formula & space group & system & theory & remark & result \\
\hline
Rb2Li2PtO4 & C2/m & on the lattice of K2Li2PtO4 & HISS & - & computed Eg (direct) 4.163 eV \\
V3TaRu2 & P4/mmm & - & PBEsol & - & product of resistivity and electron mean free path in the ab plane 8.479 10⁻¹⁶ Ω m²; c-axis resistivity scaling figure of merit (ρ0λ) 8.783 10⁻¹⁶ Ω m²; Poisson's ratio (Voigt–Reuss–Hill average) 0.356; polycrystalline longitudinal sound velocity 5.742 km s⁻¹; speed of sound (shear waves, polycrystal) 2.716 km s⁻¹; Debye temperature ΘD from the average sound velocity 379.1 K \\
Rb2PbCd2Te4 & #12 & - & HSE06 & - & mean first-shell distance ⟨R⟩ for the Te site 2.884 Å \\
BaSrSn2N4 & #82 & - & vdW-DF-cx & - & mean atomic volume 17.9 A^3/atom \\
Lu2S2Te & #71 & - & r²SCAN & without LO-TO splitting & highest phonon wavenumber at q = 0 (without LO–TO splitting) 323 cm⁻¹ \\
RhPt3 & #47 & - & SevenNet-l3i5 (machine-learned potential) & - & mean atomic volume 15.3 A^3/atom \\
VZr2S3Se3 & #156 & - & TASK & - & N(E) within ~0.2 eV of EF 0.295 states/eV per atom; spin polarisation near the Fermi level 91.93 %; maximum local spin moment 1.768 μB \\
Cd2HgSe3 & #9 & +1.5% (001) biaxial strain & r²SCAN & - & mean atomic volume 29.6 A^3/atom \\
Sc4TiNbIn6 & I4/mmm & - & PBEsol & doubtful: two programs disagree under PBEsol & N(E) within ~0.4 eV of EF 0.684 states/eV per atom \\
zinc blende CdTe & #216 & +3% strain applied along the [001] axis & PBEsol+D3(BJ) & - & energy difference ΔE with respect to the unstrained lattice 1.888 meV per atom; uniaxial normal stress (compression negative) 0.733 GPa \\
Nb4Au & #12 & - & mBEEF & - & N(E) within ~0.2 eV of EF 0.846 states/eV per atom \\
ScPtNiGa & P-6m2 & - & PBEsol+DMFT & - & computed VBM–CBM gap 0.00 eV \\
half-Heusler TiIrAs & F-43m & at 2 GPa & PBEsol & without LO-TO splitting & highest phonon wavenumber at q = 0 (without LO–TO splitting) 260 cm⁻¹ \\
GeSi5C5Sn & #156 & - & HSE06 & - & mean atomic volume 12.5 A^3/atom \\
Nb10AgAu & #12 & - & HSE06 & - & N(E) within ~0.4 eV of EF 0.788 states/eV per atom \\
BaSrSn & F-43m & - & HSE06 & - & mean atomic volume 46.6 A^3/atom \\